{"formula": "FrSeH", "sg": "I4/m", "xc": "r²SCAN+rVV10 shifted to the HSE06 gap", "refractive index perpendicular to the c axis at 589 nm": 2.07, "RI at 589 nm (along c)": 1.98}
{"formula": "SrCu3O4", "sg": "Cmmm", "xc": "r²SCAN shifted to the HSE06 gap", "refractive index at 589 nm for light polarized along a": 2.75, "refractive index for 589 nm light polarised parallel to the b-axis": 2.62, "RI at 589 nm (along c)": 1.82}
{"formula": "RbTbSe2", "sg": "R-3m", "xc": "r²SCAN+rVV10 shifted to the HSE06 gap", "refractive index perpendicular to the c axis at 589 nm": 2.45, "RI at 589 nm (along c)": 2.30}
{"formula": "BaTi4O9", "sg": "Pmmn", "xc": "r²SCAN shifted to the HSE06 gap", "refractive index at 589 nm for light polarized along a": 2.22, "refractive index for 589 nm light polarised parallel to the b-axis": 2.23, "RI at 589 nm (along c)": 2.28, "observed": "refractive index = 2.41 (orthorhombic, at 589 nm, middle principal value), refractive index = 2.38 (orthorhombic, at 589 nm, least principal value)"}
{"formula": "Ag2AsCl5", "sg": "P1", "xc": "r²SCAN+rVV10 shifted to the HSE06 gap", "principal refractive index at 589 nm (44° from a)": 2.05, "principal refractive index at 589 nm (47° from a)": 2.10, "n(589 nm) at 17° from c": 2.20}
{"formula": "Ca2ScSbO6", "sg": "P2_1/c", "xc": "r²SCAN shifted to the HSE06 gap", "refractive index at 589 nm normal to the ab plane": 1.92, "refractive index for 589 nm light polarised parallel to the b-axis": 1.93, "refractive index at 589 nm for light polarized along a": 1.93}
{"formula": "CaCuCl3", "sg": "C2/c", "xc": "r²SCAN+rVV10 shifted to the HSE06 gap", "refractive index at 589 nm normal to the bc plane": 1.79, "refractive index for 589 nm light polarised parallel to the b-axis": 1.82, "RI at 589 nm (along c)": 1.84}
{"formula": "Fr2ScBr5", "sg": "P4/mmm", "xc": "r²SCAN+rVV10 shifted to the HSE06 gap", "refractive index perpendicular to the c axis at 589 nm": 1.82, "RI at 589 nm (along c)": 1.81}
{"formula": "MnIn2O5", "sg": "Pnma", "xc": "r²SCAN+U shifted to the HSE06 gap", "refractive index at 589 nm for light polarized along a": 2.38, "refractive index for 589 nm light polarised parallel to the b-axis": 2.56, "RI at 589 nm (along c)": 2.36}
{"formula": "KAc(NH2)4", "sg": "C2/c", "xc": "r²SCAN shifted to the HSE06 gap", "principal refractive index at 589 nm (48° from a)": 1.64, "n(589 nm) at 15° from c": 1.67, "refractive index for 589 nm light polarised parallel to the b-axis": 1.69}
{"formula": "KAgNiCl6", "sg": "P312", "xc": "r²SCAN+U+rVV10 shifted to the HSE06 gap", "refractive index perpendicular to the c axis at 589 nm": 2.83, "RI at 589 nm (along c)": 1.84}
{"formula": "K3FeO4", "sg": "Pnma", "xc": "r²SCAN+U shifted to the HSE06 gap", "refractive index at 589 nm for light polarized along a": 1.89, "refractive index for 589 nm light polarised parallel to the b-axis": 2.44, "RI at 589 nm (along c)": 1.93}